Calculated properties

At the hybrid DFT (HSE06) level, the Al_Si–Al_Si pair in 4H-carborundum (4H polytype, charge 0, spin 1, on the quasi-cubic site of Si and the quasi-cubic site of Si, about Cs symmetry, nucleus: Si with 4 C at 1.86 to 1.90 Å, 3.75 Å from the atom with the most spin) (remark: the ground state is unsure; probably depends on the cell's size; the isotropic part lacks core polarization) shows a ²⁹Si HFC A_xx (principal value of smallest magnitude) of 9.01 MHz, a ²⁹Si A-tensor principal component of second-largest magnitude of 9.90 MHz and a ²⁹Si A-tensor eigenvalue of greatest magnitude of 10.8 MHz.